DFT results

We ran PET-OMat-S (machine-learned potential) on IrNi₇ (Fm3̄m, #225) and found that its lowest optical phonon at the zone centre (negative if imaginary) is 104.0 cm⁻¹.

We ran PBEsol on NiGe₃Se₂Te₂ (Cm, #8) and found that its lowest optical phonon at the zone centre (negative if imaginary) is 56.76 cm⁻¹.

We ran HSE06 on Ti₃Fe (Immm, #71) and found that its lowest optical phonon at the zone centre (negative if imaginary) is 125.7 cm⁻¹.

When RbAg₂RhF₆ (R3̄, #148) ((112̄0) in-plane biaxial strain of +0.8%) is calculated with PBEsol, the lowest optical phonon at the zone centre (negative if imaginary) is 57.92 cm⁻¹, the mean electronic relative permittivity is 3.178 and the long-wavelength refractive index (mean over directions) is 1.783.